Simulation summary

Crystal	Space group	System	Functional	Remark	Result
anti-CdI2-type Ta2C	-	-	PBEsol	-	average DOS within approximately ±0.4 eV of the Fermi level 0.275 states/eV per atom
cubic In	Fm-3m	substitutional Cd impurity, 1 out of 27	PBEsol	-	average DOS within approximately ±0.4 eV of the Fermi level 0.449 states/eV per atom
trigonal Si2CGe	P3m1	Ga replacing Si (3-fold site), 1 out of 18	r²SCAN	-	average DOS within approximately ±0.4 eV of the Fermi level 0.117 states/eV per atom
rhombohedral Au5Sn	R32	neutral missing Sn atom, 24-atom host supercell	PBEsol	doubtful	average DOS within approximately ±0.4 eV of the Fermi level 0.351 states/eV per atom
CoAgCu2Al6	P3m1	-	PBEsol	-	average DOS within approximately ±0.4 eV of the Fermi level 0.224 states/eV per atom
rhombohedral BaSr2Pt3Sb3	R32	-	r²SCAN	-	average DOS within approximately ±0.4 eV of the Fermi level 0.489 states/eV per atom; highest Γ-point phonon frequency of the simulation cell 194.5 cm⁻¹; mixing energy relative to BaPtSb and SrPtSb in the P-6m2 structure 12.59 meV per atom
hexagonal MoAl5	P6322	Si replacing Al (site 2 of 3), 1 out of 30	PBEsol	-	average DOS within approximately ±0.4 eV of the Fermi level 0.216 states/eV per atom
rhombohedral Hf2Ti3CN4	R3m	Zr replacing Hf (next to 6 N), doped with 16.7% zirconium	PBEsol	-	average DOS within approximately ±0.4 eV of the Fermi level 0.343 states/eV per atom
dyscrasite (Ag3Sb)	Pmm2	Mg replacing Ag (site 3 of 3), doped with 8.33% magnesium	r²SCAN	-	average DOS within approximately ±0.4 eV of the Fermi level 0.296 states/eV per atom
HfTiCO	R3m	-	r2SCAN+rVV10	-	average DOS within approximately ±0.4 eV of the Fermi level 0.345 states/eV per atom
C15 SrPt2	-	Ba replacing Sr, 1 out of 8	PBEsol	-	average DOS within approximately ±0.4 eV of the Fermi level 0.555 states/eV per atom
TiSTe	-	neutral Te antisite on the Ti site in a sheet, in-plane strain ε_xx = ε_yy = +3%, 36 atoms per cell	r2SCAN+D3(BJ)-ATM	-	average DOS within approximately ±0.4 eV of the Fermi level 0.312 states/eV per atom
Ta2WMoSe8	Pmm2	neutral Se vacancy (next to 2 Ta and 1 W), 24-atom cell	LAK	-	average DOS within approximately ±0.4 eV of the Fermi level 0.304 states/eV per atom
monoclinic HfZr2Ti2N5	C2/m	-	PBEsol	-	average DOS within approximately ±0.4 eV of the Fermi level 0.374 states/eV per atom
monoclinic BaSrPt2Sb6	C2	neutral missing Pt atom (site 2 of 2), 30-atom host supercell	PBE	-	average DOS within approximately ±0.4 eV of the Fermi level 0.438 states/eV per atom
trigonal TaMoSSe3	P3m1	neutral H interstitial, 24-atom host supercell	LAK	-	average DOS within approximately ±0.4 eV of the Fermi level 0.236 states/eV per atom
orthorhombic NbTi3O8	Pmm2	Bi replacing Ti (site 1 of 3), 1 out of 6	PBEsol	-	average DOS within approximately ±0.4 eV of the Fermi level 0.334 states/eV per atom
tetragonal WSi2	I4/mmm	Ta substituting for W, under -3.6% of biaxial strain in the (001) plane, 1 in 9	LDA	-	average DOS within approximately ±0.4 eV of the Fermi level 0.183 states/eV per atom
ZrTiTe4	-	2D sheet	PBEsol	-	average DOS within approximately ±0.4 eV of the Fermi level 0.426 states/eV per atom
rhombohedral Co3PtSi4	R3	-	PBE	-	average DOS within approximately ±0.4 eV of the Fermi level 0.350 states/eV per atom
trigonal Cs2NbF6	P-3m1	neutral missing Cs atom, 27-atom host supercell	LAK	doubtful	average DOS within approximately ±0.4 eV of the Fermi level 0.457 states/eV per atom
1T-PtSe2	P-3m1	neutral Pt interstitial, under -1.5% of biaxial strain in the (0001) plane, 27-atom cell	PBE+D3(BJ)	-	average DOS within approximately ±0.4 eV of the Fermi level 0.372 states/eV per atom
La2Pt3AuSn4	Amm2	-	PBE	-	average DOS within approximately ±0.4 eV of the Fermi level 0.501 states/eV per atom
MoAlB MAB phase	-	Ga replacing Al, doped with 25% gallium	r²SCAN	-	average DOS within approximately ±0.4 eV of the Fermi level 0.208 states/eV per atom